First-principles data

crystal	symmetry	case	functional	remark	result
Al2SeSTe	Cc	-	r2SCAN meta-GGA	doubtful	reciprocal of the direction-averaged inverse hole effective mass 1.692 m_0
AuCuSeS3	P21/m	-	DFT (PBEsol)	-	reciprocal of the direction-averaged inverse hole effective mass 0.931 m_0; modulus of rigidity (Hill average) 27.37 GPa; isotropic Young's modulus in the Voigt–Reuss–Hill (VRH) scheme 68.33 GPa; isotropic Poisson ratio (VRH) 0.248; vL (polycrystal) 3.631 km/s
Rb2HgGeSe4	I-42m	-	r2SCAN meta-GGA	-	reciprocal of the direction-averaged inverse hole effective mass 0.766 m_0
Sn2O3 (tin sesquioxide)	R-3	2D sheet, thickness 1 layer	SOGGA	-	reciprocal of the direction-averaged inverse hole effective mass 1.199 m_0
Ga6Te2Se3S	Cm	-	r²SCAN+D3(BJ)	-	reciprocal of the direction-averaged inverse hole effective mass 0.568 m_0
Ag2AlBSe4	I-4	-	r2SCAN meta-GGA	doubtful	reciprocal of the direction-averaged inverse hole effective mass 0.752 m_0
RbSc2F7	Cmmm	-	r2SCAN meta-GGA	doubtful	reciprocal of the direction-averaged inverse hole effective mass 4.632 m_0
LiZn2GaSe4	I-42m	-	TASK	-	reciprocal of the direction-averaged inverse hole effective mass 0.495 m_0
Pb8Se3S3Te2	F222	-	r2SCAN meta-GGA	doubtful	reciprocal of the direction-averaged inverse hole effective mass 0.128 m_0
Sr2PdO4	Pbam	-	DFT (PBEsol)	doubtful	reciprocal of the direction-averaged inverse hole effective mass 1.592 m_0
N2S3Cl2 (thiodithiazyl dichloride)	P21	2D sheet, thickness 1 layer	r²SCAN+D4	-	reciprocal of the direction-averaged inverse hole effective mass 1.710 m_0
MgHgTe2	I-42d	-	r²SCAN+D3(BJ)	-	reciprocal of the direction-averaged inverse hole effective mass 0.271 m_0
Al3GaN3P	Pm	-	DFT (PBEsol)	doubtful: the gap is so narrow that the bands may be inverted	reciprocal of the direction-averaged inverse hole effective mass 0.392 m_0
Cu3Al3SiSe8	P-4	-	TASK	-	reciprocal of the direction-averaged inverse hole effective mass 0.935 m_0
Mg2ZnHgTe4	Pm	-	DFT (PBEsol)	-	reciprocal of the direction-averaged inverse hole effective mass 0.231 m_0; modulus of rigidity (Hill average) 14.47 GPa; isotropic Young's modulus in the Voigt–Reuss–Hill (VRH) scheme 38.80 GPa; maximum zone-centre phonon frequency ω_max of the modelled cell 268.5 cm^-1; energy relative to the composition-weighted average of MgHgTe2 and MgZnTe2 in their Pmn21 forms 1.916 meV/atom; isotropic Poisson ratio (VRH) 0.341
InGaSe3	C2/m	-	r2SCAN meta-GGA	-	reciprocal of the direction-averaged inverse hole effective mass 0.866 m_0